Computed values

LAK on r2SCAN geometries run on amorphous InGaZnO4, Zn atom (bonded to 4 O; 2.96 Å from the defect) at an O vacancy holding two H (charge 0; as two H on metals; the missing O was bonded to 1 In and 2 Ga; nearest metals Ga at 2.0 Å, Ga at 2.0 Å, In at 2.4 Å, Zn at 2.9 Å and Zn at 3.0 Å) (remark: such values missed their lab check; a learned potential made the glass) finished: ⁶⁷Zn quadrupole coupling constant (C_Q) = -25.2 MHz
transition-state theory on HSE06-D3(BJ)//r2SCAN+rVV10 run on amorphous SiO2 surface with an OH density of 4.1 nm⁻², reaction O-H* + Mo(PhEt)2 → O-Mo(PhEt)(PhEt·H)* (Mo(PhEt)2 = bis(ethylbenzene)molybdenum) at a full inhibitor layer of bis(dimethylamino)dimethylsilane (bound by SiMe2(NMe2)2 + H* → SiC4H12N* + C2H7N; 2.1 per nm²), cell footprint 1.45 nm², gas pressure set to 10 Pa (remark: not checked against measurements; one patch of a glass that a learned potential made; the slab has a lower form; with estimated vibrations) finished: log10 k_fwd (k_fwd in s⁻¹, adsorbed reactant) at 250 °C = -12.6